PBEsol with a finer k-mesh on r2SCAN+rVV10 geometries run on shorted FeCAP made of (001)-oriented Pca21 ZrO2 and (111)-oriented, titanium-terminated TiN electrodes, 8 cation planes thick, rock-salt TiN strained to fit the film, abrupt single-domain model, polarization counted from cubic fluorite, with 1/2 O added and 1/2 H added for each outermost cation at its top interface, polarized away from the top interface (remark: the same calculation in HSE06 missed its lab check; a band edge is near the Fermi level in r2SCAN+rVV10, so carriers may spill into the film; electrons in the film probably pin an interface's barrier) finished: n-type Schottky barrier with polarisation pointing away from the interface = 0.69 eV, conduction-band offset from the electrode Fermi level (P toward the interface) = 0.22 eV, hole Schottky barrier height with polarization pointing away from the interface = 3.17 eV, hole Schottky barrier height with polarization pointing toward the interface = 3.63 eV
LDA on r2SCAN+rVV10 geometries run on short-circuited Mo(110)/Pca2_1-Hf0.5Zr0.5O2(001)/Mo(110) heterostructure, 8 cation planes thick, ordered alloy, bcc Mo strained to fit the film, abrupt single-domain model, polarization counted from cubic fluorite, with Sc in place of all the outermost cations and 1/2 O removed for each outermost cation at its top interface, polarized toward the top interface (remark: the same calculation in HSE06 missed its lab check; the film became distorted at an interface) finished: n-type Schottky barrier with polarisation pointing away from the interface = 1.21 eV, conduction-band offset from the electrode Fermi level (P toward the interface) = 0.58 eV, hole Schottky barrier height with polarization pointing away from the interface = 2.76 eV, hole Schottky barrier height with polarization pointing toward the interface = 3.39 eV